Al3 Cu2 in #164, point defect Zr$_{\mathrm{Cu}}$, site fraction 1/18 by vdW-DF2 -> density of states N(E) averaged over approximately E$_F$ ± 0.4 eV 0.318 states/eV per atom